First-principles data

When orthorhombic Cr$_2$O$_3$H$_3$Cl$_3$ (Fdd2) is calculated with r2SCAN+U, the ρ is 2.82 g cm⁻³ and the formation energy with respect to competing phases is 50 meV/atom. We ran r2SCAN+rVV10 on RuAs4 (I222) (no spin) and found that its enthalpy of formation is -0.2 eV atom⁻¹.